Calculated properties

Task: estimate the r2SCAN meta-GGA result for Sr3Mg3SeTeS4 [C2].
Answer: ΔE_f -1.84 eV/atom